First-principles data

1. monoclinic Cs3Co2O5 [C2/m, monoclinic]: r2SCAN+U (remark: the magnetic order is undecided) magnetic moment per atom 0.10 μ_B/atom
2. rhombohedral HgMnF6 [R-3, rhombohedral]: PBE magnetic moment per atom 0.38 μ_B/atom
3. orthorhombic Rb2Pd3S4 [Fddd, orthorhombic]: r2SCAN+rVV10 magnetic moment per atom 0.00 μ_B/atom
4. triclinic Mg(HSO4)2·2H2O [P-1, triclinic]: r2SCAN+D3 magnetic moment per atom 0.00 μ_B/atom
5. tetragonal NaMnCrF6 [P-421m, tetragonal]: r2SCAN+U magnetic moment per atom 0.00 μ_B/atom; vs experiment: NaMnCrF6 (phase not stated): saturation moment per atom = 0.67 μB (4.2 K)
6. orthorhombic GeSe2 [Fdd2, orthorhombic]: HSEsol magnetic moment per atom 0.00 μ_B/atom
7. Na4IrO4 [Pmmm]: r2SCAN magnetic moment per atom 0.00 μ_B/atom
8. tetragonal Mn2Co2RhSb [P4mm, tetragonal]: r2SCAN magnetic moment per atom 1.67 μ_B/atom